Computed values

crystal & space group & system & method & remark & result \\
\hline
amorphous 3:2:1 indium-gallium-zinc oxide & - & In atom (bonded to 6 O; 3.54 Å from the defect) at an O vacancy holding one H (charge -1; as H on metal; the missing O was bonded to 1 In, 1 Ga and 2 Zn; nearest metals Ga at 1.8 Å, Zn at 1.8 Å, In at 2.4 Å, Zn at 2.4 Å and Ga at 2.6 Å) & HSE06 on r2SCAN geometries & such values missed their lab check, which had only other elements; a learned potential made the glass; it may ionize in a larger cell; metals trap two of the electrons, and in HSE06 such forms are almost never as stable as charge +1 & ¹¹⁵In quadrupolar coupling constant C_Q 118 MHz \\
clean AlN(10-10) & - & reaction AsH3(g) → AsH2* + H* (dissociative adsorption; AsH2 goes to the Al atom and H to the N atom) at two top atoms that face each other across a trough (bare Al and bare N), 1.23 nm² cell & transition-state theory on rev-vdW-DF2//r2SCAN+rVV10 & r2SCAN+rVV10 missed its lab check on barriers & log10(k/s⁻¹) from the adsorbed state at 1100 °C 12.3; log10(k/s⁻¹) from the adsorbed state at 1350 °C 12.4; log10(k/s⁻¹) from the adsorbed state at 1600 °C 12.5 \\
silver (111) surface, bare before adsorption, with 13.9 × 10¹⁴ F atoms/cm² adsorbed & - & reaction F(g) → F(surface), 0.86 nm² supercell & r2SCAN+rVV10 & this method missed its lab check; a rebuilt layer, which a real surface needn't reach & mean energy change of the reaction on going from zero to this coverage -3.41 eV \\
first TS of aqueous Si–N bond scission in the silicon nitride cluster model Si(NH$_2$)$_3$–NH$_2$ by the F⁻ anion & - & 1 further explicit water, etchant at 1 mol/L, associative path; at this point: Si-F forms & B3LYP-D4/C-PCM & - & Si(central)–N(leaving) bond length 1.746 Å; magnitude of the imaginary vibrational frequency 152 cm^-1; forming Si–F bond distance 2.246 Å; entering group–reaction centre–leaving group angle 80 deg \\
tungsten thermal ALD on the W(110) surface by alternating WOCl$_4$ and CH$_3$OH pulses & - & doses: 10 Pa for 2 s then 100 Pa for 10 s, with 5 s purges & a mean-field microkinetic model on rev-vdW-DF2 (worse than guessing on published processes) & this model missed its lab check; no growth of W, with solid WCl2 favoured; that may be false, as this functional puts deposition too far uphill & net growth per cycle of tungsten at a deposition temperature of 100 °C 0.00 atoms/nm² \\
monoclinic HfO$_2$ & #14 & pair made of a F-on-O substitution and a S-on-O substitution, charge -1, on the O site with 3 Hf at 2.04 to 2.14 Å, atom: Hf with 5 O at 2.12 to 2.21 Å, 1 F at 2.36 Å and 1 S at 2.36 Å, 2.2 Å from the defect & r2SCAN ΔSCF & such values missed their lab check, which had only other elements; the frozen core may make Hf's shifts 10 to 20% too large & Hf 4f initial-state CLS vs. defect-free bulk -0.73 eV \\
pristine monoclinic ZrO$_2$($\bar{1}$11) & - & reaction Zr(OiPr)3* + iPrOH(g) → Zr(OiPr)4* + H* (on O) at a top Zr atom (originally bonded to 6 O), 1.33 nm² supercell & rev-vdW-DF2//r2SCAN+rVV10 & not checked against measurements; a state may be metastable; crowded by its periodic images; the last uptake includes an O atom's return to its site & reaction energy of the ligand's uptake -0.86 eV \\
NTi$_2$ & #136 & migration of the Br interstitial, along the slowest direction, in the (001) plane & PBEsol + harmonic transition-state theory on rescaled r2SCAN geometries and vibrations & not checked against measurements; the small cell strains the saddle, raising its energy; one saddle of the network is mostly a move of host atoms, with an assumed prefactor; rough, as the barrier is comparable to kT & log10 diffusivity (m²/s, T = 100 °C) -40.1; log10 diffusivity (m²/s, T = 400 °C) -25.1; log10 diffusivity (m²/s, T = 800 °C) -18.2; Arrhenius activation energy E$_a$ of diffusion at 400 °C 2.48 eV; log10 of the diffusion pre-exponential factor D$_0$ (m²/s) at 400 °C -6.5 \\